DFT results

Q: What does DFT (r2SCAN) give for Nb2O3 in C2/c?
A: The mean atomic volume is 11.3 Å³ per atom.